At the PBEsol, for the best-conducting or the mean polarisation level, hexagonal TaCrGe (space group P-62m) (wavelength: 633, thickness: 10) (remark: above a zero of ε1 at 0.27 eV that is too damped to count) shows a lowest plasmon energy for the most conductive or the average polarisation of 20.70 eV.

According to r²SCAN, for the best-conducting or the mean polarisation, rock-salt HfN (space group Fm-3m) has a lowest plasmon energy for the most conductive or the average polarisation of 3.55 eV.

At the r²SCAN+rVV10, for the best-conducting or the mean polarisation level, Li13Mg3Pd5Ge5Te3 (space group R3m) shows a lowest plasmon energy for the most conductive or the average polarisation of 2.12 eV.

According to r²SCAN, for the best-conducting or the mean polarisation, tetragonal Ca$_2$YC$_6$ (space group I4/mmm) has a lowest plasmon energy for the most conductive or the average polarisation of 1.91 eV.

At the r²SCAN, for the best-conducting or the mean polarisation level, rhombohedral Mg$_4$Cu$_{20}$CdZn$_{15}$ (space group R-3m) (remark: above a zero of ε1 at 2.36 eV that is too damped to count) shows a lowest plasmon energy for the most conductive or the average polarisation of 12.94 eV.

According to r²SCAN, for the best-conducting or the mean polarisation, Sr4NiIn (space group P-1) (wavelength: 633, thickness: 10) has a lowest plasmon energy for the most conductive or the average polarisation of 9.32 eV.

According to r²SCAN, for the best-conducting or the mean polarisation, tetragonal LiSrO (space group P4/nmm) has a lowest plasmon energy for the most conductive or the average polarisation of 2.10 eV.

According to r²SCAN+rVV10, for the best-conducting or the mean polarisation, monoclinic La$_4$GeI$_5$ (space group C2/m) (remark: above a zero of ε1 at 1.30 eV that is too damped to count) has a lowest plasmon energy for the most conductive or the average polarisation of 14.04 eV.